Computed values

[HSE06] Li3Pm2TbSe6 [C2/m] (remark: 4f levels left out): calculated least direct gap = 2.76 eV
[r2SCAN] HfPd4Zn2Zr [P4/mmm]: interband ε2 (0.5 eV) = 87, interband ε2 (0.75 eV) = 63, interband ε2 (1 eV) = 27, interband ε2 (1.25 eV) = 9.9, interband ε2 (1.5 eV) = 5.7, interband ε2 (2 eV) = 6.4
[r2SCAN] Ni2Si [P4/nmm]: colour CIELAB (L*) = 79, colour CIELAB (a*) = 1, colour CIELAB (b*) = 0.00, colour CIELAB (C*) = 1
[r²SCAN with spin–orbit coupling] AgO5VZr [C2/c]: valence spin splitting = 0.00 meV, valence spin splitting coefficient α = 0.00 eV Å, conduction spin splitting = 0.00 meV, conduction spin splitting coefficient α = 0.00 eV Å
[r2SCAN] Ce2ThS5 [Pnma]: electrons per atom (filled shells, S 3p) = 4.6, band centre from the valence band top (filled shells, S 3p) = -2.99 eV
[r2SCAN] CaScSn6 [P4/mmm]: field gradient Vzz (Ca) = 0.57 ×10²¹ V/m², field gradient's asymmetry (Ca) = 0.00, quadrupole coupling size (Ca) = 0.565 MHz, highest NQR line (Ca) = 0.121 MHz, field gradient Vzz (Sc) = -0.69 ×10²¹ V/m², field gradient's asymmetry (Sc) = 0.00
[r2SCAN] Ba4InPd3 [Pmm2]: mean Bader charge (Ba) = 1.13 e, mean Bader charge (Pd) = -1.24 e, mean Bader charge (In) = -0.80 e
[r2SCAN] BP2Ti6 [P-62m]: states at the Fermi level = 0.29 per eV per atom
[r2SCAN] La2NiPd3Sn4 [P-4m2]: width of hyperbolic range = 0.00 eV, mean interband ε2 from 800 to 2500 nm = 26
[HSE06] K3PuTe6Zr2 [C2/m]: calculated band gap = 0.00 eV
[r2SCAN] Sr2Mg3Cu2 [C2/m]: absorption of a small sphere in water (400 to 700 nm) = 28 μm²/μm³, absorption of a small sphere in water (700 to 1350 nm) = 4.9 μm²/μm³
[r2SCAN] Ni3SbZn2 [P-3m1]: mean Bader charge (Ni) = -0.23 e, mean Bader charge (Zn) = 0.30 e, mean Bader charge (Sb) = 0.09 e